First-principles data

formula & space group & theory & energy of formation [eV per atom] & observed \\
\hline
Ag₁₄In₇Ga₆SbO₂₈ & P-3, no. 147 & r2SCANh & -1.2 & - \\
Ni₇RhAs₇Se₈S & P1, no. 1 & r²SCAN & -0.3 & - \\
ordered Cs₀.₅Rb₀.₅Sc₃Hf₂N₆ & P2/m, no. 10 & GGA-PBEsol & -1.7 & - \\
Ir₃Cu₃Ga₈ & Pm-3m, no. 221 & r²SCAN & -0.2 & - \\
SrSnF₆ & P-31c, no. 163 & rev-vdW-DF2 & -3.1 & - \\
LaSiC6 & P2/m & r2SCAN+D4 & -0.2 & - \\
Tl3Si26 & P-3m1 & r2SCAN+rVV10 & 0.0 & - \\
TiGe₂₃N₃₂ & R-3m, no. 166 & r2SCANh & -0.1 & - \\
ThMg₂Ni₉ & R-3m, no. 166 & r²SCAN & -0.3 & - \\
δ′-NbN & P63/mmc & r²SCAN & -1.3 & NbN (phase not stated): formation enthalpy = -1.22 eV/atom (298 K) \\
Mn₂FeAl₄Si₂ & I4/mmm, no. 139 & r²SCAN & -0.3 & - \\
LiLa2O2 & I4/mmm & r²SCAN & -2.4 & - \\